Calculated properties

CH₄ adsorbed on the TiSi₂ (131) facet terminated by silicon and titanium (C54 structure, a axis shortest, c axis longest) was studied in detailed balance with unit sticking on r2SCAN+rVV10//rev-vdW-DF2 (remark: the same calculation in rev-vdW-DF2 missed its lab check on binding energies), where its log10 of the desorption rate constant in s⁻¹ (200 °C) equals 9.2, its log10 of the desorption rate constant in s⁻¹ (300 °C) equals 10.0 and its log10 of the desorption rate constant in s⁻¹ (400 °C) equals 10.5.
adsorbed AlBr₂Cl on Al-terminated Al₃Ti(110) was studied in detailed balance with unit sticking on rev-vdW-DF2 (remark: this method missed its lab check on binding energies), where its log10 of the desorption rate constant in s⁻¹ (200 °C) equals -5.1, its log10 of the desorption rate constant in s⁻¹ (300 °C) equals -1.3 and its log10 of the desorption rate constant in s⁻¹ (400 °C) equals 1.4.
Within detailed balance with unit sticking on rev-vdW-DF2, Al(CH₃)₂Cl(ads) on RhAl(110) with Al/Rh termination (remark: this method missed its lab check on binding energies) is found to have a log10 of the desorption rate constant in s⁻¹ (200 °C) of 1.6, a log10 of the desorption rate constant in s⁻¹ (300 °C) of 4.5 and a log10 of the desorption rate constant in s⁻¹ (400 °C) of 6.4.
Within detailed balance with unit sticking on rev-vdW-DF2, CH3CHCH2 adsorbed on Si-terminated CoSi2(111) (remark: this method missed its lab check on binding energies) is found to have a log10 of the desorption rate constant in s⁻¹ (200 °C) of 11.3, a log10 of the desorption rate constant in s⁻¹ (300 °C) of 12.4 and a log10 of the desorption rate constant in s⁻¹ (400 °C) of 13.1.
Within detailed balance with unit sticking on optB88-vdW//rev-vdW-DF2, Co(iPr-amd)2 adsorbed on Al/Co-terminated CoAl(110) (iPr-amd: N,N'-diisopropylacetamidinate) (remark: the same calculation in rev-vdW-DF2 missed its lab check on binding energies; the program warned about an electronic state) is found to have a log10 of the desorption rate constant in s⁻¹ (200 °C) of -10.2, a log10 of the desorption rate constant in s⁻¹ (300 °C) of -4.7 and a log10 of the desorption rate constant in s⁻¹ (400 °C) of -0.9.
Within detailed balance with unit sticking on RPBE//rev-vdW-DF2, BH₂F adsorbed on the Mo (110) facet (remark: the same calculation in rev-vdW-DF2 missed its lab check on binding energies) is found to have a log10 of the desorption rate constant in s⁻¹ (200 °C) of 1.4, a log10 of the desorption rate constant in s⁻¹ (300 °C) of 4.1 and a log10 of the desorption rate constant in s⁻¹ (400 °C) of 6.0.
Within detailed balance with unit sticking on optB88-vdW//rev-vdW-DF2, PF3 adsorbed on Rh(211) (remark: the same calculation in rev-vdW-DF2 missed its lab check on binding energies) is found to have a log10 of the desorption rate constant in s⁻¹ (200 °C) of -2.3, a log10 of the desorption rate constant in s⁻¹ (300 °C) of 0.9 and a log10 of the desorption rate constant in s⁻¹ (400 °C) of 3.1.
Within detailed balance with unit sticking on RPBE//rev-vdW-DF2, C₂H₂ adsorbed on the Ir (111) facet (remark: the same calculation in rev-vdW-DF2 missed its lab check on binding energies) is found to have a log10 of the desorption rate constant in s⁻¹ (200 °C) of -6.8, a log10 of the desorption rate constant in s⁻¹ (300 °C) of -2.6 and a log10 of the desorption rate constant in s⁻¹ (400 °C) of 0.3.
Within detailed balance with unit sticking on r2SCAN+rVV10//rev-vdW-DF2, adsorbed SiH₄ on Si-terminated TaSi₂(10-12) (remark: the same calculation in rev-vdW-DF2 missed its lab check on binding energies; some starts fell apart, so it may be short-lived) is found to have a log10 of the desorption rate constant in s⁻¹ (200 °C) of 6.9, a log10 of the desorption rate constant in s⁻¹ (300 °C) of 8.5 and a log10 of the desorption rate constant in s⁻¹ (400 °C) of 9.6.
Within detailed balance with unit sticking on r2SCAN+rVV10//rev-vdW-DF2, CH2CHCHCH2 adsorbed on Ru(10-11) (remark: the same calculation in rev-vdW-DF2 missed its lab check on binding energies) is found to have a log10 of the desorption rate constant in s⁻¹ (200 °C) of -16.0, a log10 of the desorption rate constant in s⁻¹ (300 °C) of -10.0 and a log10 of the desorption rate constant in s⁻¹ (400 °C) of -5.8.
SiHI₃ adsorbed on the Cu (111) facet was studied in detailed balance with unit sticking on optB88-vdW//rev-vdW-DF2 (remark: the same calculation in rev-vdW-DF2 missed its lab check on binding energies; some starts fell apart, so it may be short-lived), where its log10 of the desorption rate constant in s⁻¹ (200 °C) equals 7.3, its log10 of the desorption rate constant in s⁻¹ (300 °C) equals 8.9 and its log10 of the desorption rate constant in s⁻¹ (400 °C) equals 9.9.
the Al-terminated γ-TiAl(110) surface with adsorbed Al(N(CH₃)₂)2I was studied in detailed balance with unit sticking on RPBE//rev-vdW-DF2 (remark: the same calculation in rev-vdW-DF2 missed its lab check on binding energies), where its log10 of the desorption rate constant in s⁻¹ (200 °C) equals 6.1, its log10 of the desorption rate constant in s⁻¹ (300 °C) equals 8.5 and its log10 of the desorption rate constant in s⁻¹ (400 °C) equals 10.2.
Within detailed balance with unit sticking on rev-vdW-DF2, TiF₃(ads) on TiN(100) with N/Ti termination (remark: this method missed its lab check on binding energies) is found to have a log10 of the desorption rate constant in s⁻¹ (200 °C) of -9.7, a log10 of the desorption rate constant in s⁻¹ (300 °C) of -4.9 and a log10 of the desorption rate constant in s⁻¹ (400 °C) of -1.6.
SiCl₃CH₂CHCH₂(ads) on CoSi(100) with Co/Si termination was studied in detailed balance with unit sticking on rev-vdW-DF2 (remark: this method missed its lab check on binding energies; an adsorbed state has a lower form, perhaps behind a barrier), where its log10 of the desorption rate constant in s⁻¹ (200 °C) equals 2.5, its log10 of the desorption rate constant in s⁻¹ (300 °C) equals 5.3 and its log10 of the desorption rate constant in s⁻¹ (400 °C) equals 7.3.
Within detailed balance with unit sticking on r2SCAN+rVV10//rev-vdW-DF2, SiHCl₃ adsorbed on Si-terminated MnP-type RhSi(011) (axes b < a < c) (remark: the same calculation in rev-vdW-DF2 missed its lab check on binding energies) is found to have a log10 of the desorption rate constant in s⁻¹ (200 °C) of 10.5, a log10 of the desorption rate constant in s⁻¹ (300 °C) of 11.4 and a log10 of the desorption rate constant in s⁻¹ (400 °C) of 11.9.
MoI₄ on Si-terminated h-MoSi₂(10-11) was studied in detailed balance with unit sticking on r2SCAN+rVV10//rev-vdW-DF2 (remark: the same calculation in rev-vdW-DF2 missed its lab check on binding energies; the surface itself rearranges), where its log10 of the desorption rate constant in s⁻¹ (200 °C) equals -19.0, its log10 of the desorption rate constant in s⁻¹ (300 °C) equals -12.4 and its log10 of the desorption rate constant in s⁻¹ (400 °C) equals -7.8.
Within detailed balance with unit sticking on RPBE//rev-vdW-DF2, AlBr₃ adsorbed on the W (110) facet (remark: the same calculation in rev-vdW-DF2 missed its lab check on binding energies; a pose with a barely broken bond is lower; some starts fell apart, so it may be short-lived) is found to have a log10 of the desorption rate constant in s⁻¹ (200 °C) of 1.3, a log10 of the desorption rate constant in s⁻¹ (300 °C) of 3.9 and a log10 of the desorption rate constant in s⁻¹ (400 °C) of 5.7.
Within detailed balance with unit sticking on r2SCAN+rVV10//rev-vdW-DF2, cyclo[CH(SiI3)CHCHCHCH] adsorbed on Ru/Si-terminated CsCl-type RuSi(110) (remark: the same calculation in rev-vdW-DF2 missed its lab check on binding energies) is found to have a log10 of the desorption rate constant in s⁻¹ (200 °C) of 2.4, a log10 of the desorption rate constant in s⁻¹ (300 °C) of 5.4 and a log10 of the desorption rate constant in s⁻¹ (400 °C) of 7.5.
SiF₄(ads) on NiSi(111) with Ni/Si termination was studied in detailed balance with unit sticking on optB88-vdW//rev-vdW-DF2 (remark: the same calculation in rev-vdW-DF2 missed its lab check on binding energies), where its log10 of the desorption rate constant in s⁻¹ (200 °C) equals 12.1, its log10 of the desorption rate constant in s⁻¹ (300 °C) equals 12.5 and its log10 of the desorption rate constant in s⁻¹ (400 °C) equals 12.7.
Within detailed balance with unit sticking on optB88-vdW//rev-vdW-DF2, Al(CH₂CHCH₂)(CH₃)₂(ads) on NiAl(110) with Al/Ni termination (remark: the same calculation in rev-vdW-DF2 missed its lab check on binding energies) is found to have a log10 of the desorption rate constant in s⁻¹ (200 °C) of 5.1, a log10 of the desorption rate constant in s⁻¹ (300 °C) of 7.4 and a log10 of the desorption rate constant in s⁻¹ (400 °C) of 9.0.
Al(C₂H₅)I₂ adsorbed on Al-terminated theta-CuAl₂(001) was studied in detailed balance with unit sticking on rev-vdW-DF2 (remark: this method missed its lab check on binding energies), where its log10 of the desorption rate constant in s⁻¹ (200 °C) equals -2.8, its log10 of the desorption rate constant in s⁻¹ (300 °C) equals 0.7 and its log10 of the desorption rate constant in s⁻¹ (400 °C) equals 3.2.
Within detailed balance with unit sticking on r2SCAN+rVV10//rev-vdW-DF2, Al(CH3CH(CH2)CH3)Br2 adsorbed on Al/Sc-terminated Al3Sc(111) (remark: the same calculation in rev-vdW-DF2 missed its lab check on binding energies) is found to have a log10 of the desorption rate constant in s⁻¹ (200 °C) of -4.6, a log10 of the desorption rate constant in s⁻¹ (300 °C) of -0.7 and a log10 of the desorption rate constant in s⁻¹ (400 °C) of 2.0.
adsorbed SiClI₃ on Si-terminated NiSi₂(111) was studied in detailed balance with unit sticking on optB88-vdW//rev-vdW-DF2 (remark: the same calculation in rev-vdW-DF2 missed its lab check on binding energies), where its log10 of the desorption rate constant in s⁻¹ (200 °C) equals 9.1, its log10 of the desorption rate constant in s⁻¹ (300 °C) equals 10.4 and its log10 of the desorption rate constant in s⁻¹ (400 °C) equals 11.4.
Within detailed balance with unit sticking on r2SCAN+rVV10//rev-vdW-DF2, NiCp2 adsorbed on Ni(111) (remark: the same calculation in rev-vdW-DF2 missed its lab check on binding energies) is found to have a log10 of the desorption rate constant in s⁻¹ (200 °C) of 0.0, a log10 of the desorption rate constant in s⁻¹ (300 °C) of 2.9 and a log10 of the desorption rate constant in s⁻¹ (400 °C) of 5.0.
Within detailed balance with unit sticking on r2SCAN+rVV10//rev-vdW-DF2, CH₃CH(CH₃)CH₃ adsorbed on the Mo/N-terminated (001) surface of β-Mo₂N (remark: the same calculation in rev-vdW-DF2 missed its lab check on binding energies) is found to have a log10 of the desorption rate constant in s⁻¹ (200 °C) of 8.8, a log10 of the desorption rate constant in s⁻¹ (300 °C) of 9.9 and a log10 of the desorption rate constant in s⁻¹ (400 °C) of 10.6.
surface-bound CH₃ on (210)-oriented TiSi (silicon termination, axial lengths b < c < a) was studied in detailed balance with unit sticking on RPBE//rev-vdW-DF2 (remark: the same calculation in rev-vdW-DF2 missed its lab check on binding energies), where its log10 of the desorption rate constant in s⁻¹ (200 °C) equals 2.8, its log10 of the desorption rate constant in s⁻¹ (300 °C) equals 5.2 and its log10 of the desorption rate constant in s⁻¹ (400 °C) equals 6.9.
Within detailed balance with unit sticking on optB88-vdW//rev-vdW-DF2, CH3C(CH3)NH adsorbed on N-terminated ε-TaN(10-11) (remark: the same calculation in rev-vdW-DF2 missed its lab check on binding energies) is found to have a log10 of the desorption rate constant in s⁻¹ (200 °C) of -13.0, a log10 of the desorption rate constant in s⁻¹ (300 °C) of -7.4 and a log10 of the desorption rate constant in s⁻¹ (400 °C) of -3.6.
adsorbed SiO on the Si-terminated (011) facet of IrSi (axes chosen so that b < a < c) was studied in detailed balance with unit sticking on r2SCAN+rVV10//rev-vdW-DF2 (remark: the same calculation in rev-vdW-DF2 missed its lab check on binding energies), where its log10 of the desorption rate constant in s⁻¹ (200 °C) equals -21.5, its log10 of the desorption rate constant in s⁻¹ (300 °C) equals -14.8 and its log10 of the desorption rate constant in s⁻¹ (400 °C) equals -10.2.
adsorbed AlH₂Br on Al-terminated Al₃Ta(110) was studied in detailed balance with unit sticking on rev-vdW-DF2 (remark: this method missed its lab check on binding energies), where its log10 of the desorption rate constant in s⁻¹ (200 °C) equals -5.0, its log10 of the desorption rate constant in s⁻¹ (300 °C) equals -1.1 and its log10 of the desorption rate constant in s⁻¹ (400 °C) equals 1.6.
adsorbed RuO₂ on Al-terminated RuAl(100) was studied in detailed balance with unit sticking on r2SCAN+rVV10//rev-vdW-DF2 (remark: the same calculation in rev-vdW-DF2 missed its lab check on binding energies), where its log10 of the desorption rate constant in s⁻¹ (200 °C) equals -54.1, its log10 of the desorption rate constant in s⁻¹ (300 °C) equals -41.6 and its log10 of the desorption rate constant in s⁻¹ (400 °C) equals -32.9.
adsorbed MoOI₂ on Si-terminated Mo₅Si₃(110) was studied in detailed balance with unit sticking on r2SCAN+rVV10//rev-vdW-DF2 (remark: the same calculation in rev-vdW-DF2 missed its lab check on binding energies), where its log10 of the desorption rate constant in s⁻¹ (200 °C) equals -32.0, its log10 of the desorption rate constant in s⁻¹ (300 °C) equals -23.0 and its log10 of the desorption rate constant in s⁻¹ (400 °C) equals -16.7.
NO/δ-Ni₂Si(100) (Ni-terminated, axes b < a < c) was studied in detailed balance with unit sticking on r2SCAN+rVV10//rev-vdW-DF2 (remark: the same calculation in rev-vdW-DF2 missed its lab check on binding energies), where its log10 of the desorption rate constant in s⁻¹ (200 °C) equals -6.8, its log10 of the desorption rate constant in s⁻¹ (300 °C) equals -2.9 and its log10 of the desorption rate constant in s⁻¹ (400 °C) equals -0.2.